- K2NiF4-type C2S, +0.8% uniaxial strain along [110]: r2SCAN softest optical mode frequency at q = 0 (negative if unstable) 195.6 cm⁻¹, average ε∞ 3.497, static refractive index n(0) averaged over directions 1.870; vs measured: unstrained Ca2SiO4 (larnite): refractive index = 1.715 (at 589 nm, single tabulated value)
- Hf3PbO8 (No. 71): r2SCAN softest optical mode frequency at q = 0 (negative if unstable) 60.59 cm⁻¹, average ε∞ 4.768, static refractive index n(0) averaged over directions 2.184
- CsCl-type KH (Pm-3m), +1.2% biaxial strain in the (001) plane: PET-OMat-S+D3(BJ) (machine-learned potential) softest optical mode frequency at q = 0 (negative if unstable) 423.5 cm⁻¹
- W3TaRh2 (Fmm2): PBEsol softest optical mode frequency at q = 0 (negative if unstable) -45.22 cm⁻¹
- Pb2Zn3S2Se3 (R3m), on the lattice of Hg2Zn3S2Se3: r2SCAN softest optical mode frequency at q = 0 (negative if unstable) -52.25 cm⁻¹
- germania (No. 40): r2SCAN softest optical mode frequency at q = 0 (negative if unstable) 25.68 cm⁻¹
- SrMo2Si2C (P4/mmm): MACE-MPA-0 (machine-learned potential) softest optical mode frequency at q = 0 (negative if unstable) 114.7 cm⁻¹
- Rb2AuF (No. 166): PBEsol softest optical mode frequency at q = 0 (negative if unstable) 56.01 cm⁻¹, average ε∞ 3.612, static refractive index n(0) averaged over directions 1.900, double refraction (ne − no) -0.245
- ordered In0.5Al0.5Zr3 (No. 123): PET-OMat-S (machine-learned potential) softest optical mode frequency at q = 0 (negative if unstable) 107.3 cm⁻¹
- calcium zinc oxysulfide (No. 186): PBEsol softest optical mode frequency at q = 0 (negative if unstable) 70.98 cm⁻¹, mean phonon thermal conductivity κph at a temperature of 300 K 6.530 W/m·K, phonon thermal conductivity perpendicular to the c-axis at 300 K 7.152 W/m·K, c-axis lattice thermal conductivity at 300 K 5.286 W/m·K, directionally averaged lattice thermal conductivity at 300 K without isotope scattering 6.666 W/m·K
- Zn3Al (No. 166): HSE06 softest optical mode frequency at q = 0 (negative if unstable) 67.79 cm⁻¹
- AlB5N6 (No. 156): PBEsol softest optical mode frequency at q = 0 (negative if unstable) 153.8 cm⁻¹, mean phonon thermal conductivity κph at a temperature of 300 K 226.7 W/m·K, phonon thermal conductivity perpendicular to the c-axis at 300 K 295.0 W/m·K, directionally averaged lattice thermal conductivity at 300 K without isotope scattering 281.5 W/m·K
- RuNiCu2Al4 (No. 47): SevenNet-l3i5 (machine-learned potential) softest optical mode frequency at q = 0 (negative if unstable) 73.57 cm⁻¹
- Zn4S2SeTe (No. 115): PET-MAD-S 1.6 (machine-learned potential) softest optical mode frequency at q = 0 (negative if unstable) 56.37 cm⁻¹, mean phonon thermal conductivity κph at a temperature of 300 K 13.44 W/m·K, phonon thermal conductivity perpendicular to the c-axis at 300 K 14.74 W/m·K, c-axis lattice thermal conductivity at 300 K 10.83 W/m·K, directionally averaged lattice thermal conductivity at 300 K without isotope scattering 14.04 W/m·K
- PtGaGe (No. 216): PET-OMat-S (machine-learned potential) softest optical mode frequency at q = 0 (negative if unstable) 152.3 cm⁻¹
- BiNO2F6 (Cmmm), at 6 GPa: SevenNet-l3i5+D3(BJ) (machine-learned potential) softest optical mode frequency at q = 0 (negative if unstable) -55.14 cm⁻¹
- Co2NiCu3Sn6 (No. 148), at 16 GPa: PBEsol softest optical mode frequency at q = 0 (negative if unstable) 81.02 cm⁻¹
- Fe3CoNi2Ge2 (Fmmm): PBEsol softest optical mode frequency at q = 0 (negative if unstable) 45.80 cm⁻¹
- BaAuO2 (C2/m): r2SCAN softest optical mode frequency at q = 0 (negative if unstable) 45.27 cm⁻¹, mean phonon thermal conductivity κph at a temperature of 300 K 3.427 W/m·K, directionally averaged lattice thermal conductivity at 300 K without isotope scattering 3.437 W/m·K
- BaSrAg2P2 (No. 164), -1.2% biaxial strain in the (0001) plane: PBEsol softest optical mode frequency at q = 0 (negative if unstable) 78.23 cm⁻¹
- Hg3AsClI2 (No. 6): PET-MAD-S 1.6 (machine-learned potential) softest optical mode frequency at q = 0 (negative if unstable) 20.49 cm⁻¹
- AgCuAl6 (No. 225): PET-OMAD-S (machine-learned potential) softest optical mode frequency at q = 0 (negative if unstable) 74.68 cm⁻¹
- B19 WIr: optB88-vdW softest optical mode frequency at q = 0 (negative if unstable) 91.10 cm⁻¹
- TaPt (No. 123): HISS softest optical mode frequency at q = 0 (negative if unstable) 121.7 cm⁻¹
- Al6P2AsSb3 (P3m1), +3% biaxial strain in the (11-20) plane: r2SCAN softest optical mode frequency at q = 0 (negative if unstable) 38.30 cm⁻¹
- ScTiMn4 (F-43m), -3% biaxial strain in the (111) plane, other dimensions held: PBEsol softest optical mode frequency at q = 0 (negative if unstable) 191.4 cm⁻¹
- Ti3TeO5 (P31m): GFN1-xTB (tight binding) (remark: doubtful: it relaxed to a cell whose proportions differ from the given one's by over 8%) softest optical mode frequency at q = 0 (negative if unstable) -84.37 cm⁻¹
- ZrNiCuAl (F-43m), +1.5% biaxial strain in the (001) plane, other dimensions held: MACE-MPA-0 (machine-learned potential) softest optical mode frequency at q = 0 (negative if unstable) 110.0 cm⁻¹
- K2ZnGeCl6 (No. 146), +3% biaxial strain in the (10-10) plane: PBEsol softest optical mode frequency at q = 0 (negative if unstable) 30.35 cm⁻¹
- Ti2Pt (No. 139): LDA softest optical mode frequency at q = 0 (negative if unstable) 151.3 cm⁻¹
- Sn4S5 (No. 87), -1.2% biaxial strain in the (110) plane: PET-OMAD-S (machine-learned potential) softest optical mode frequency at q = 0 (negative if unstable) 67.94 cm⁻¹
- CaAuZn2Si (No. 107), -3.6% uniaxial strain along [100]: PET-OMAD-S (machine-learned potential) softest optical mode frequency at q = 0 (negative if unstable) 96.14 cm⁻¹